Computed values

| Formula | Space group | Method | Result |
|---|---|---|---|
| Zr4ZnC2S | P-6m2 | r2SCAN meta-GGA | product of resistivity and electron mean free path along the least favourable axis 44.7 ×10⁻¹⁶ Ω m² |
| VMnB3 | Cmcm | r2SCAN meta-GGA | product of resistivity and electron mean free path along the least favourable axis 32.1 ×10⁻¹⁶ Ω m² |
| Pd17In4Se4 | I4/m | r2SCAN meta-GGA | product of resistivity and electron mean free path along the least favourable axis 33.9 ×10⁻¹⁶ Ω m² |
| Sc3Mn2Si3 | Cmcm | r2SCAN meta-GGA | product of resistivity and electron mean free path along the least favourable axis 41.4 ×10⁻¹⁶ Ω m² |
| Th2Ru6C5 | P4/mbm | r2SCAN meta-GGA | product of resistivity and electron mean free path along the least favourable axis 23.8 ×10⁻¹⁶ Ω m² |
| Y4Ni10Ga21 | C2/m | r2SCAN meta-GGA | product of resistivity and electron mean free path along the least favourable axis 71.6 ×10⁻¹⁶ Ω m² |
| CaNiGe | P4/nmm | r2SCAN meta-GGA | product of resistivity and electron mean free path along the least favourable axis 29.5 ×10⁻¹⁶ Ω m² |
| La2Cu4ZnSn | P-3m1 | r2SCAN meta-GGA | product of resistivity and electron mean free path along the least favourable axis 26.8 ×10⁻¹⁶ Ω m² |
| YMg4Pt15 | P4/mmm | r2SCAN meta-GGA | product of resistivity and electron mean free path along the least favourable axis 14.7 ×10⁻¹⁶ Ω m² |
| Y3Sc | P6_3/mmc | r2SCAN meta-GGA | product of resistivity and electron mean free path along the least favourable axis 32.6 ×10⁻¹⁶ Ω m²; current spin polarisation P 1 % |
| Y8GeAs4S3 | R-3m | r2SCAN meta-GGA | product of resistivity and electron mean free path along the least favourable axis 27.6 ×10⁻¹⁶ Ω m² |
| TiNiRh4Zn2 | P4/mmm | r2SCAN meta-GGA | product of resistivity and electron mean free path along the least favourable axis 38.2 ×10⁻¹⁶ Ω m²; current spin polarisation P 44 % |
| Y2Cu3AuGe4 | P-4m2 | r2SCAN meta-GGA | product of resistivity and electron mean free path along the least favourable axis 18.3 ×10⁻¹⁶ Ω m² |
| MgZrNi | Cmcm | r2SCAN meta-GGA | product of resistivity and electron mean free path along the least favourable axis 28.6 ×10⁻¹⁶ Ω m² |
| Y6AuC3 | P21/m | r2SCAN meta-GGA | product of resistivity and electron mean free path along the least favourable axis 80.4 ×10⁻¹⁶ Ω m²; current spin polarisation P 0.0 % |
| FeNiPd14 | Amm2 | r2SCAN meta-GGA | product of resistivity and electron mean free path along the least favourable axis 14.0 ×10⁻¹⁶ Ω m²; current spin polarisation P 33 % |
| Hf2Pd2Sn | P4/mbm | r2SCAN meta-GGA | product of resistivity and electron mean free path along the least favourable axis 32.7 ×10⁻¹⁶ Ω m² |
| BaAu2AsSe4 | I222 | r2SCAN+rVV10 | product of resistivity and electron mean free path along the least favourable axis 63.3 ×10⁻¹⁶ Ω m² |
| NiCuAl | P6_3/mmc | r2SCAN meta-GGA | product of resistivity and electron mean free path along the least favourable axis 7.99 ×10⁻¹⁶ Ω m² |
| Ca2AgAu2 | Immm | r2SCAN meta-GGA | product of resistivity and electron mean free path along the least favourable axis 20.4 ×10⁻¹⁶ Ω m² |
| ZrTeS | Pm | r2SCAN+rVV10 | product of resistivity and electron mean free path along the least favourable axis 204 ×10⁻¹⁶ Ω m² |
| Ba4IrAg2 | C2/m | r2SCAN meta-GGA | product of resistivity and electron mean free path along the least favourable axis 59.4 ×10⁻¹⁶ Ω m² |
| Fr5IrO6 | C2/m | r2SCAN meta-GGA | product of resistivity and electron mean free path along the least favourable axis 362 ×10⁻¹⁶ Ω m²; current spin polarisation P 100 % |
| Ta5Al3 | Cmmm | r2SCAN meta-GGA | product of resistivity and electron mean free path along the least favourable axis 18.5 ×10⁻¹⁶ Ω m² |